{"formula": "TlCu₂BiCl₆", "sg": "R3̄", "case": "point defect Sn_Bi, 1 out of 4", "xc": "DFT-r2SCAN", "energy of substitution [eV]": 0.3}
{"formula": "Zr₃S", "sg": "I4̄", "xc": "mBEEF", "remark": "doubtful: it includes the strain energy of another functional's geometry", "enthalpy of formation [eV per atom]": -0.8}
{"formula": "Nb3Ru4Al", "sg": "P4/mmm", "case": "neutral Nb vacancy (14-fold site), 32-atom cell", "xc": "DFT-r2SCAN", "DOS within ~0.4 eV of EF [states/eV per atom]": 0.600}
{"formula": "Li₃BrI₂", "sg": "Imm2", "xc": "DFT-r2SCAN", "enthalpy of formation [eV per atom]": -1.6}
{"formula": "FeAg₃F₇", "sg": "Cmmm", "case": "point defect V_Ag× (8-fold site), 33-atom supercell, referenced to the pure elements", "xc": "DFT-PBEsol", "remark": "not the ground state", "ΔEf [eV]": 0.2}
{"formula": "HfNAt", "sg": "Pmmn", "case": "2D form, 1L", "xc": "rVV10", "effective mass of electrons [m_0]": 0.28}
{"formula": "LaRuSi₂ (010)", "sg": "P2₁/m", "case": "film thickness 8.2 Å", "xc": "PET-MAD-S 1.6 (machine-learned potential)", "specific surface energy [J m⁻²]": 1.5}
{"formula": "MgPt₅Ag₂ (100)", "sg": "I4/mmm", "case": "film thickness 7.9 Å", "xc": "vdW-DF3-opt1", "calculated bandgap energy [eV]": 0.0}
{"formula": "PuO₂", "sg": "Fm3̄m", "case": "point defect N_O, 1 out of 16", "xc": "DFT-PBEsol", "M_tot per cell [Bohr magnetons]": 31, "max. atomic spin moment ms [Bohr magnetons]": 3.633}
{"formula": "ordered Hg₀.₂Zn₀.₈S₀.₄Te₀.₆ (010)", "sg": "Cm", "case": "film thickness 6.2 Å", "xc": "PET-OMat-S (machine-learned potential)", "specific surface energy [J m⁻²]": 0.2}
{"formula": "Sn₆Se₅", "sg": "C2/m", "xc": "PET-OMAD-S (machine-learned potential)", "enthalpy of formation [eV per atom]": -0.3}
{"formula": "chalcopyrite CuGaS₂", "case": "point defect Se_Ga, Se doping level: 10%", "xc": "DFT-r2SCAN", "lattice parameter a [Å]": 5.332, "c-axis lattice parameter [Å]": 10.63, "avg. dopant–NN distance (4 neighbors) [Å]": 2.593, "atomic volume change ΔΩ/Ω0 [%]": 1.647}
{"formula": "CdRhF₆", "sg": "R3̄", "case": "point defect V_F×, 32-atom supercell", "xc": "DFT-HSE06", "remark": "doubtful", "calculated width of the largest electronic gap close to EF [eV]": 1.508}
{"formula": "LaNiO3", "sg": "C2/c", "case": "(010) surface, 10.9 Å film", "xc": "DFT-PBEsol", "DOS within ~0.2 eV of EF [states/eV per atom]": 0.360, "spin polarisation of the electronic states near the Fermi level [%]": -18.66, "max. atomic spin moment ms [Bohr magnetons]": 0.381}
{"formula": "Co2Al3", "sg": "R-3m", "case": "(10-11) surface, 4.7 Å film", "xc": "DFT-HSE06", "calculated bandgap energy [eV]": 0.0}
{"formula": "Nb₂Co₃Cu", "sg": "R3̄m", "case": "point defect Cu_Nb×, 24-atom supercell, referenced to the pure elements", "xc": "OFR2", "remark": "doubtful: it includes the strain energy of another functional's geometry", "ΔEf [eV]": 0.5}
{"formula": "Ta₂NbAl₉", "sg": "I4/mmm", "xc": "DFT-r2SCAN", "DOS within ~0.4 eV of EF [states/eV per atom]": 0.158}
{"formula": "EuAg4In8", "sg": "C2/m", "xc": "DFT-r2SCAN", "DOS within ~0.4 eV of EF [states/eV per atom]": 0.457, "spin polarisation of the electronic states near the Fermi level [%]": 32.82, "max. atomic spin moment ms [Bohr magnetons]": 6.549}
{"formula": "ordered In₁.₅Al₁.₅BN₄", "sg": "Cmm2", "case": "point defect Pb_In (site 2 of 2), 1 out of 6", "xc": "DFT-PBEsol", "remark": "doubtful", "M_tot per cell [Bohr magnetons]": 0.500, "max. atomic spin moment ms [Bohr magnetons]": 0.072}
{"formula": "ordered Sr₀.₅Ca₀.₅RhGe", "sg": "P4mm", "case": "point defect Sc_Ca, 1 out of 4", "xc": "DFT-HSE06", "energy of substitution [eV]": -0.2}
{"formula": "Zr₂ZnAl (010)", "sg": "Amm2", "case": "film thickness 5.0 Å", "xc": "HSE12s", "work function Φ [eV]": 3.3}
{"formula": "SrTe₃ (100)", "sg": "P4̄2₁m", "case": "film thickness 3.9 Å", "xc": "DFT-HSE06", "calculated bandgap energy [eV]": 1.3}
{"formula": "Ca₂Ti₂SnO₈ (110)", "sg": "C2/m", "case": "film thickness 15.8 Å", "xc": "vdW-DF2", "CBM depth below vacuum [eV]": 3.7}
{"formula": "HgZn₂Te₃", "sg": "P3m1", "xc": "Stillinger-Weber (force field)", "lowest optical-branch frequency at the BZ center (negative for an imaginary mode) [cm^-1]": 37.43}
{"formula": "21R-SiC", "sg": "R3m", "xc": "DFT-HSE06", "calculated width of the largest electronic gap close to EF [eV]": 2.742, "calculated energy gap between occupied and unoccupied states [eV]": 2.742, "expt.": "band gap = 2.86 eV (21R, 4.2 K, indirect, exciton gap (exciton binding energy not added))"}
{"formula": "MgScAg₂F₇", "sg": "Imm2", "case": "point defect Br_F (site 1 of 6), 1 out of 28", "xc": "DFT-HSE06", "lattice parameter a [Å]": 7.778, "b lattice parameter [Å]": 10.46, "c-axis lattice parameter [Å]": 7.888, "avg. dopant–NN distance (2 neighbors) [Å]": 2.780, "atomic volume change ΔΩ/Ω0 [%]": 3.082}
{"formula": "CdZnGeO₄", "sg": "I2₁2₁2₁", "case": "point defect Si_Ge, 1 out of 4", "xc": "PET-MAD-S 1.6 (machine-learned potential)", "energy of substitution [eV]": -3.5}
{"formula": "Bi2Sb2S3Te3", "case": "Zr substituting for Bi in a sheet, 1 in 4", "xc": "DFT-PBEsol", "energy of substitution [eV]": -2.3}
{"formula": "LaFe₂PN (100)", "sg": "Cmcm", "case": "film thickness 5.6 Å", "xc": "r2SCAN+rVV10", "DOS within ~0.2 eV of EF [states/eV per atom]": 0.864}
{"formula": "Ir3Ni", "sg": "P-6m2", "case": "neutral Ir vacancy (next to 12 Ir), 36-atom cell", "xc": "DFT-HSE06", "DOS within ~0.4 eV of EF [states/eV per atom]": 0.870}
{"formula": "Au₄Ag₃Bi", "sg": "Pmma", "case": "point defect Cd_Au (site 1 of 2), 1 out of 16", "xc": "PET-OMAD-S (machine-learned potential)", "energy of substitution [eV]": -0.2}
{"formula": "CrRh₃ (311)", "sg": "Pm3̄m", "case": "film thickness 6.8 Å", "xc": "SCAN+rVV10", "remark": "doubtful", "work function Φ [eV]": 4.6}